We ran r²SCAN+rVV10 on the reaction ZrH2* + F* + H2(g) → ZrH3* + HF(g) at the added Zr atom (originally bonded to 6 F) on β-ZrF4(100) with one added ZrF4 unit (1.54 nm² cell) (remark: not checked against measurements) and found that its reaction energy of the ligand's uptake is 2.09 eV.